{"compound": "Si(OEt)4 adsorbed on Ge(100)-(2×1), with one Cl on each dimer atom", "system": "coverage 0.78 per nm², intact", "method": "r2SCAN+rVV10", "shortest nonbonded distance from adsorbate O to surface Cl [Å]": 3.04}
{"compound": "Si(OEt)4 adsorbed on Si(100)-(2×1), with one Cl on each dimer atom", "system": "coverage 0.85 per nm², intact", "method": "r2SCAN+rVV10", "shortest nonbonded distance from adsorbate O to surface Cl [Å]": 3.13}
{"compound": "acetylacetone (enol) adsorbed on chlorinated monoclinic HfO2(-111), with 2.3 terminal Cl and 6.9 bridging Cl per nm²", "system": "0.76 intact molecules per nm²", "method": "r2SCAN+rVV10", "shortest nonbonded distance from adsorbate O to surface Cl [Å]": 3.15, "largest change in O-H bond length on adsorption [Å]": -0.013}